Calculated properties

## potassium thioarsenate (space group I-43m, #217)
hybrid DFT (HSE06) results
computed band gap: 3.33 eV

## Sc3Au2Zn2In2 (space group Cm), on the lattice of Sc3Au2Al2Zn2
vdW-DF3-opt2 results
computed band gap: 0.00 eV

## barium carbide (space group C2/c, #15)
HSE12s results
computed band gap: 3.27 eV

## C8H28F6N2O4V2 (space group P-1, #2), at 1 GPa
HSE06+D3(BJ) results
computed band gap: 4.52 eV

## Nb-Co-Ni-Al compound NbCoNiAl (space group P-43m, #215)
WC results
computed band gap: 0.00 eV

## PbAl2ZrO6 (space group R32)
QSGW results
computed band gap: 4.27 eV

## Cu3SbTe4 (space group Pmm2), Amm2 order
hybrid DFT (HSE06) results
computed band gap: 0.00 eV

## Fe3Au8 (space group C2/m), no spin
r2SCAN+rVV10 results
computed band gap: 0.00 eV

## C13H16Ru (space group P-1, #2), at 2 GPa
DD-RSH-CAM results
computed band gap: 5.39 eV

## A15 niobium-tin (space group Pm-3n, #223), -2% biaxial strain in the (110) plane
HSE12s results
computed band gap: 0.00 eV
measured: unstrained Nb3Sn (A15, Pm-3n): band gap = 0 eV (a metal, no gap)

## K2LiCuPbO4 (space group Cm)
DFT (LDA) results
computed band gap: 0.00 eV

## B2Cl3I3 (space group P-6, #174)
B3LYP results
computed band gap: 4.08 eV

## Pb2MgSnSe2S2 (space group Pm, #6), on the lattice of Pb2CdSnSe2S2
hybrid DFT (HSE06) results
computed band gap: 0.16 eV

## C6H6In2F2O4 (space group P-1), at 1 GPa
DD-RSH-CAM results
computed band gap: 5.71 eV

## MgTaCu4 (space group F-43m), +1.5% biaxial strain in the (001) plane, other dimensions held
DFT (PBEsol) results
computed band gap: 0.00 eV

## HfVSe3Te (space group Pm, #6), on the lattice of HfTaSe3Te
hybrid DFT (HSE06) results
computed band gap: 0.00 eV